Computed values

At the ωB97X-D3(BJ) level, the gas-phase silylation InF3 + SiHCl3 → In(SiCl3)F2 + HF shows a r(In–F) of the reacting bond in the first reactant of 1.92 Å, a MBO of the reacting In–F bond in reactant 1 of 0.91, a Hirshfeld charge of In in the first reactant of 0.99 e, a length of the reacting H–Si bond in the second reactant of 1.47 Å and a Mayer bond order of the reacting H-Si bond in the second reactant of 0.94.